With DD-PBE0 on HSE06 geometries, we obtain for a Ta atom occupying a Ga lattice site (Ta_Ga) in zinc-blende GaAs (#216) (charge +1, spin 1/2, about D2d symmetry, nucleus: As with 4 Ga at 2.45 to 2.46 Å, 4.7 Å from the atom with the most spin, mean of 8 alike) a ⁷⁵As nuclear quadrupole coupling constant of 6.42 MHz and a net spin within the atom's Voronoi cell of 0.002 electrons.